Computed values

We ran r2SCAN+rVV10 on Cs2GaBrF4 (space group P4/mmm, no. 123) and found that its theoretical band gap is 3.24 eV.
We ran r2SCAN meta-GGA on ScFe2Ir5 (space group I4/mmm) and found that its theoretical band gap is 0.00 eV.
We ran HSE06 hybrid DFT on W2KrS4 (space group P-6m2) and found that its theoretical band gap is 2.24 eV.
When beta-gallium(II) sulfide (space group P6_3/mmc, no. 194) is calculated with HSE06 hybrid DFT, the theoretical band gap is 2.40 eV. As measured, GaS (P63/mmc) has a band gap of 2.5 eV.